First-principles data

When tetragonal VMo2HfO8 [No. 115] is calculated with PET-OMat-S (machine-learned potential) (remark: doubtful: it relaxed to a cell whose proportions differ from the given one's by over 8%; without LO-TO splitting), the highest Γ-point phonon frequency is 625 1/cm.